Computed values

- V_O + N near the interface of a-Al₂O₃ on a-InGa₃Zn₂O₈, 0.7 Å into the amorphous Al2O3 from interface 1: TASK (remark: one site in one model; the glass itself may hold the carrier; includes a wider rearrangement of the stack; an unsure charge correction; the same calculation in HSE06 missed its lab check) thermodynamic charge-state transition energy (+4/+1) measured from the valence band top of amorphous InGa₃Zn₂O₈ 0.19 eV
- interstitial O near the interface of amorphous HfO2 on amorphous InGa3Zn2O8, 4.1 Å into the amorphous HfO2 from interface 2, bonded to 2 Hf + 1 O at charge 0, bonded to 5 Hf at charge -2: TASK (remark: one site in one model; not converged with the cell's size; its depth differs with its charge; the same calculation in HSE06 missed its lab check) thermodynamic charge-state transition energy (0/-2) measured from the valence band top of amorphous InGa₃Zn₂O₈ 0.71 eV